Formula & System & Theory & Remark & Result \\
\hline
ferroelectric orthorhombic (Pca2_1) ZrO2(001) sandwiched between RhAl(110) electrodes under short-circuit conditions & 8 cation planes thick, CsCl-type RhAl strained to fit the film, abrupt single-domain model, polarization counted from cubic fluorite & r2SCAN+rVV10 & this method missed its lab check; includes any change in the interface's bonding & Δφ_Bn on switching P from pointing toward the electrode to pointing away from it -0.24 eV; electron barrier change ΔΦ_n upon switching, scaled to the thick-film limit (polarization away from the electrode minus toward it) -0.21 eV; effective screening length of the metal–ferroelectric interface -0.018 Å \\
a shorted capacitor of wurtzite Al0.67Sc0.33N (0001) between Al(111) electrodes & 8 cation planes thick, ordered alloy with zigzag chains of the rarer cation, fcc Al strained to fit the film, abrupt single-domain model, with 1 N removed and 1 O added for each outermost cation at its top interface, at the top electrode & RPBE on r2SCAN+rVV10 geometries & the same calculation in r2SCAN+rVV10 missed its lab check; an electrode reconstructed; carriers spilled into the film in r2SCAN+rVV10, so barriers and fields reflect a pinned band edge, not the interface; includes any change in the interface's bonding & Δφ_Bn on switching P from pointing toward the electrode to pointing away from it 0.98 eV \\
WZ GaN(0001) between (0001)-oriented zirconium plates with no voltage across them & 8 cation planes thick, hcp Zr strained to fit the film, single domain & PBEsol with a finer k-mesh on r2SCAN+rVV10 geometries & the same calculation in r2SCAN+rVV10 missed its lab check; an electrode reconstructed; an interface reacted; includes any change in the interface's bonding & Δφ_Bn on switching P from pointing toward the electrode to pointing away from it -1.14 eV \\
a shorted capacitor of tetragonal (P4mm) PbZr0.5Ti0.5O3 (001) between RuO2-ended SrRuO3(001) electrodes & 17 cation planes thick, ending in PbO, ordered alloy, cubic perovskite SrRuO3 strained to fit the film, abrupt single-domain model & PBEsol on r2SCAN+rVV10 geometries & the same calculation in r2SCAN+rVV10 missed its lab check; sensitive to spin; includes any change in the interface's bonding & Δφ_Bn on switching P from pointing toward the electrode to pointing away from it 1.05 eV \\
(001)-oriented polar orthorhombic ZrO2 (space group Pca2_1) between short-circuited nitrogen-terminated VN(111) electrodes & 8 cation planes thick, rock-salt VN strained to fit the film, abrupt single-domain model, polarization counted from cubic fluorite & PBEsol on r2SCAN+rVV10 geometries & the same calculation in r2SCAN+rVV10 missed its lab check; the electrode is strained by up to 5.0%; an electrode reconstructed; includes any change in the interface's bonding & Δφ_Bn on switching P from pointing toward the electrode to pointing away from it -0.46 eV \\
short-circuited Ir/o-Hf0.5Zr0.5O2/Ir heterostructure (polar Pca2_1 phase, all layers (001)-oriented) & 8 cation planes thick, ordered alloy, fcc Ir strained to fit the film, abrupt single-domain model, polarization counted from cubic fluorite & PBEsol on r2SCAN+rVV10 geometries & the same calculation in r2SCAN+rVV10 missed its lab check; the electrode is strained by up to 7.4%; an electrode reconstructed; includes any change in the interface's bonding & Δφ_Bn on switching P from pointing toward the electrode to pointing away from it -0.43 eV \\
(001)-oriented polar orthorhombic Hf0.5Zr0.5O2 (space group Pca2_1) between short-circuited (111)-oriented molybdenum electrodes & 8 cation planes thick, ordered alloy, bcc Mo strained to fit the film, abrupt single-domain model, polarization counted from cubic fluorite & TASK on r2SCAN+rVV10 geometries & the same calculation in r2SCAN+rVV10 missed its lab check; the electrode is strained by up to 6.3%; an electrode reconstructed; includes any change in the interface's bonding & Δφ_Bn on switching P from pointing toward the electrode to pointing away from it -0.91 eV \\
short-circuited metal-insulator-metal stack of hexagonal wurtzite AlN(0001) with IrO2-terminated SrIrO3(001) on both sides & 8 cation planes thick, cubic perovskite SrIrO3 strained to fit the film, single domain & TASK on r2SCAN+rVV10 geometries & the same calculation in r2SCAN+rVV10 missed its lab check; an electrode reconstructed; an interface reacted; includes any change in the interface's bonding & Δφ_Bn on switching P from pointing toward the electrode to pointing away from it 0.54 eV \\
polar tetragonal (P4mm) BaTiO3(001) slab between the (001) faces of two short-circuited aluminum electrodes & 17 cation planes thick, ending in BaO, fcc Al strained to fit the film, abrupt single-domain model & LDA on r2SCAN+rVV10 geometries & the same calculation in r2SCAN+rVV10 missed its lab check; an electrode reconstructed; sensitive to spin; carriers spilled into the film in r2SCAN+rVV10, so barriers and fields reflect a pinned band edge, not the interface; rough, as the potential in the film isn't linear; includes any change in the interface's bonding & Δφ_Bn on switching P from pointing toward the electrode to pointing away from it 0.01 eV \\
shorted capacitor of wurtzite Al0.67Sc0.33N (0001) on Pt(111) and under Al(111) & 8 cation planes thick, ordered alloy with zigzag chains of the rarer cation, fcc Pt and fcc Al strained to fit the film, abrupt single-domain model, at the bottom electrode & spin-polarized r2SCAN+rVV10 on geometries relaxed without spin & the same calculation in r2SCAN+rVV10 missed its lab check; an electrode reconstructed; includes any change in the interface's bonding & Δφ_Bn on switching P from pointing toward the electrode to pointing away from it -0.53 eV \\
(001)-oriented o-ZrO2 (Pca2_1) between two shorted LaNiO3(001) electrodes terminated by LaO planes & 8 cation planes thick, cubic perovskite LaNiO3 strained to fit the film, abrupt single-domain model, polarization counted from cubic fluorite & LDA on r2SCAN+rVV10 geometries & the same calculation in r2SCAN+rVV10 missed its lab check; the electrode is strained by up to 5.7%; an electrode reconstructed; includes any change in the interface's bonding & Δφ_Bn on switching P from pointing toward the electrode to pointing away from it 0.30 eV \\
a shorted capacitor of tetragonal (P4mm) PbZr0.5Ti0.5O3 (001) between MoO2-ended SrMoO3(001) electrodes & 17 cation planes thick, ending in PbO, ordered alloy, cubic perovskite SrMoO3 strained to fit the film, abrupt single-domain model & RPBE on r2SCAN+rVV10 geometries & the same calculation in r2SCAN+rVV10 missed its lab check; sensitive to spin; carriers spilled into the film in r2SCAN+rVV10, so barriers and fields reflect a pinned band edge, not the interface; includes any change in the interface's bonding & Δφ_Bn on switching P from pointing toward the electrode to pointing away from it 1.10 eV \\
tetragonal-phase (P4mm) BaTiO3(001) with RuO2-terminated SrRuO3(001) top and bottom contacts shorted together & 17 cation planes thick, ending in BaO, cubic perovskite SrRuO3 strained to fit the film, abrupt single-domain model, with Ca in place of all the outermost cations at its top interface, at the top electrode & PBEsol on r2SCAN+rVV10 geometries & the same calculation in r2SCAN+rVV10 missed its lab check; sensitive to spin; a band edge may be pinned at the Fermi level; a band edge is near the Fermi level in r2SCAN+rVV10, so carriers may spill into the film; includes any change in the interface's bonding & Δφ_Bn on switching P from pointing toward the electrode to pointing away from it 0.64 eV \\
(111)-oriented polar orthorhombic Hf0.5Zr0.5O2 (space group Pca2_1) between short-circuited (0001)-oriented ruthenium electrodes & 6 cation planes thick, ordered alloy, hcp Ru strained to fit the film, abrupt single-domain model, polarization counted from cubic fluorite, with Y in place of all the outermost cations and 1/2 O removed for each outermost cation at its top interface, at the top electrode & RPBE on r2SCAN+rVV10 geometries & the same calculation in r2SCAN+rVV10 missed its lab check; includes any change in the interface's bonding & Δφ_Bn on switching P from pointing toward the electrode to pointing away from it 0.44 eV \\
short-circuited Au/o-Hf0.5Zr0.5O2/Au heterostructure (polar Pca2_1 phase, all layers (111)-oriented) & 6 cation planes thick, ordered alloy, fcc Au strained to fit the film, abrupt single-domain model, polarization counted from cubic fluorite & r2SCAN+rVV10 & this method missed its lab check; the electrode is strained by up to 7.2%; an electrode reconstructed; includes any change in the interface's bonding & Δφ_Bn on switching P from pointing toward the electrode to pointing away from it 0.36 eV; electron barrier change ΔΦ_n upon switching, scaled to the thick-film limit (polarization away from the electrode minus toward it) 0.43 eV; effective screening length of the metal–ferroelectric interface 0.060 Å \\
polar tetragonal (P4mm) PbTiO3(001) slab between the (001) faces of two short-circuited platinum electrodes & 17 cation planes thick, ending in PbO, fcc Pt strained to fit the film, abrupt single-domain model, with Sr in place of all the outermost cations at its top interface, at the bottom electrode & RPBE on r2SCAN+rVV10 geometries & the same calculation in r2SCAN+rVV10 missed its lab check; carriers spilled into the film in r2SCAN+rVV10, so barriers and fields reflect a pinned band edge, not the interface; includes any change in the interface's bonding & Δφ_Bn on switching P from pointing toward the electrode to pointing away from it 0.25 eV \\
short-circuited TiN(111)/Al0.67Sc0.33N(0001)/TiN(111) capacitor with a wurtzite film and Ti-terminated electrodes & 6 cation planes thick, ordered alloy with zigzag chains of the rarer cation, rock-salt TiN strained to fit the film, abrupt single-domain model & r2SCAN+rVV10 & this method missed its lab check; the electrode is strained by up to 5.6%; the film is so thin that its interfaces distort its middle; includes any change in the interface's bonding & Δφ_Bn on switching P from pointing toward the electrode to pointing away from it -1.38 eV; electron barrier change ΔΦ_n upon switching, scaled to the thick-film limit (polarization away from the electrode minus toward it) -1.24 eV; effective screening length of the metal–ferroelectric interface -0.052 Å \\
(001)-oriented polar orthorhombic Hf0.5Zr0.5O2 (space group Pca2_1) between short-circuited zirconium-terminated ZrB2(0001) electrodes & 8 cation planes thick, ordered alloy, AlB2-type ZrB2 strained to fit the film, abrupt single-domain model, polarization counted from cubic fluorite & PBEsol on r2SCAN+rVV10 geometries & the same calculation in r2SCAN+rVV10 missed its lab check; includes any change in the interface's bonding & Δφ_Bn on switching P from pointing toward the electrode to pointing away from it 0.34 eV \\
a shorted capacitor of polar (Pca21) HfO2 (111) between Rh(111) electrodes & 6 cation planes thick, fcc Rh strained to fit the film, abrupt single-domain model, polarization counted from cubic fluorite & PBEsol on r2SCAN+rVV10 geometries & the same calculation in r2SCAN+rVV10 missed its lab check; includes any change in the interface's bonding & Δφ_Bn on switching P from pointing toward the electrode to pointing away from it -0.11 eV \\
polar tetragonal (P4mm) BaTiO3(001) slab between the (001) faces of two short-circuited platinum electrodes & 21 cation planes thick, ending in TiO2, fcc Pt strained to fit the film, abrupt single-domain model & LDA on r2SCAN+rVV10 geometries & the same calculation in r2SCAN+rVV10 missed its lab check; carriers spilled into the film in r2SCAN+rVV10, so barriers and fields reflect a pinned band edge, not the interface; includes any change in the interface's bonding & Δφ_Bn on switching P from pointing toward the electrode to pointing away from it 0.50 eV \\
short-circuited capacitor of tetragonal P4mm PbTiO3(001) with VN(001) electrodes & 17 cation planes thick, ending in PbO, rock-salt VN strained to fit the film, abrupt single-domain model & PBEsol with a finer k-mesh on r2SCAN+rVV10 geometries & the same calculation in r2SCAN+rVV10 missed its lab check; the electrode is strained by up to 5.3%; carriers spilled into the film in r2SCAN+rVV10, so barriers and fields reflect a pinned band edge, not the interface; includes any change in the interface's bonding & Δφ_Bn on switching P from pointing toward the electrode to pointing away from it -0.07 eV \\
(001)-oriented polar orthorhombic HfO2 (space group Pca2_1) between short-circuited (0001)-oriented hafnium electrodes & 8 cation planes thick, hcp Hf strained to fit the film, abrupt single-domain model, polarization counted from cubic fluorite & TASK on r2SCAN+rVV10 geometries & the same calculation in r2SCAN+rVV10 missed its lab check; the electrode is strained by up to 5.6%; includes any change in the interface's bonding & Δφ_Bn on switching P from pointing toward the electrode to pointing away from it -0.45 eV \\
a shorted capacitor of wurtzite Al0.67Sc0.33N (0001) between Ru(0001) electrodes & 8 cation planes thick, ordered alloy with zigzag chains of the rarer cation, hcp Ru strained to fit the film, abrupt single-domain model & r2SCAN+rVV10 & this method missed its lab check; includes any change in the interface's bonding & Δφ_Bn on switching P from pointing toward the electrode to pointing away from it -0.29 eV; electron barrier change ΔΦ_n upon switching, scaled to the thick-film limit (polarization away from the electrode minus toward it) -0.29 eV; effective screening length of the metal–ferroelectric interface -0.012 Å \\
a shorted capacitor of wurtzite AlN (0001) between Ru(0001) electrodes & 12 cation planes thick, hcp Ru strained to fit the film, abrupt single-domain model & LDA on r2SCAN+rVV10 geometries & the same calculation in r2SCAN+rVV10 missed its lab check; sensitive to the k-mesh; includes any change in the interface's bonding & Δφ_Bn on switching P from pointing toward the electrode to pointing away from it -0.18 eV \\
Mo(110)/w-AlN(0001)/Mo(110) capacitor in short circuit & 6 cation planes thick, bcc Mo strained to fit the film, abrupt single-domain model & TASK on r2SCAN+rVV10 geometries & the same calculation in r2SCAN+rVV10 missed its lab check; the film is so thin that its interfaces distort its middle; includes any change in the interface's bonding & Δφ_Bn on switching P from pointing toward the electrode to pointing away from it -0.68 eV \\
short-circuited NiSi2(111)/Al0.75Sc0.25N(0001)/NiSi2(111) capacitor with a wurtzite film and Si-terminated electrodes & 8 cation planes thick, ordered alloy with zigzag chains of the rarer cation, fluorite-type NiSi2 strained to fit the film, abrupt single-domain model & PBEsol on r2SCAN+rVV10 geometries & the same calculation in r2SCAN+rVV10 missed its lab check; includes any change in the interface's bonding & Δφ_Bn on switching P from pointing toward the electrode to pointing away from it 0.10 eV \\
metal-ferroelectric-metal stack of (001)-oriented Pca2_1 Hf0.5Zr0.5O2 and Si-terminated CoSi2(001) at zero bias & 8 cation planes thick, ordered alloy, fluorite-type CoSi2 strained to fit the film, abrupt single-domain model, polarization counted from cubic fluorite, with 1 O removed for each outermost cation at its top interface, at the top electrode & RPBE on r2SCAN+rVV10 geometries & the same calculation in r2SCAN+rVV10 missed its lab check; the electrode is strained by up to 5.1%; includes any change in the interface's bonding & Δφ_Bn on switching P from pointing toward the electrode to pointing away from it 0.99 eV \\
short-circuited CoAl/KNbO3/CoAl (001) heterostructure with Co-terminated CoAl and with KNbO3 in the tetragonal P4mm phase & 17 cation planes thick, ending in NbO2, CsCl-type CoAl strained to fit the film, abrupt single-domain model & r2SCAN+rVV10 & this method missed its lab check; sensitive to the k-mesh; carriers spilled into the film in r2SCAN+rVV10, so barriers and fields reflect a pinned band edge, not the interface; includes any change in the interface's bonding & Δφ_Bn on switching P from pointing toward the electrode to pointing away from it 0.83 eV; electron barrier change ΔΦ_n upon switching, scaled to the thick-film limit (polarization away from the electrode minus toward it) 1.35 eV; effective screening length of the metal–ferroelectric interface 0.159 Å \\
Pt(111)/w-Al0.67Sc0.33N(0001)/Pt(111) capacitor in short circuit & 8 cation planes thick, ordered alloy with zigzag chains of the rarer cation, fcc Pt strained to fit the film, abrupt single-domain model, with 1/3 H added for each outermost cation at its top interface, at the bottom electrode & PBEsol with a finer k-mesh on r2SCAN+rVV10 geometries & the same calculation in r2SCAN+rVV10 missed its lab check; includes any change in the interface's bonding & Δφ_Bn on switching P from pointing toward the electrode to pointing away from it -0.29 eV \\
(001)-oriented polar orthorhombic Hf0.5Zr0.5O2 (space group Pca2_1) between short-circuited (110)-oriented vanadium electrodes & 8 cation planes thick, ordered alloy, bcc V strained to fit the film, abrupt single-domain model, polarization counted from cubic fluorite & PBEsol on r2SCAN+rVV10 geometries & the same calculation in r2SCAN+rVV10 missed its lab check; includes any change in the interface's bonding & Δφ_Bn on switching P from pointing toward the electrode to pointing away from it 0.41 eV \\
(001)-oriented o-ZrO2 (Pca2_1) between two shorted SrVO3(001) electrodes terminated by VO2 planes & 8 cation planes thick, cubic perovskite SrVO3 strained to fit the film, abrupt single-domain model, polarization counted from cubic fluorite & RPBE on r2SCAN+rVV10 geometries & the same calculation in r2SCAN+rVV10 missed its lab check; the electrode is strained by up to 6.3%; an electrode reconstructed; sensitive to spin; includes any change in the interface's bonding & Δφ_Bn on switching P from pointing toward the electrode to pointing away from it -1.04 eV \\
shorted capacitor of wurtzite Al0.67Sc0.33N (0001) on Pt(111) and under Ti-ended TiN(111) & 8 cation planes thick, ordered alloy with zigzag chains of the rarer cation, fcc Pt and rock-salt TiN strained to fit the film, abrupt single-domain model, at the bottom electrode & spin-polarized r2SCAN+rVV10 on geometries relaxed without spin & the same calculation in r2SCAN+rVV10 missed its lab check; the top electrode is strained by up to 5.6%; includes any change in the interface's bonding & Δφ_Bn on switching P from pointing toward the electrode to pointing away from it -0.37 eV \\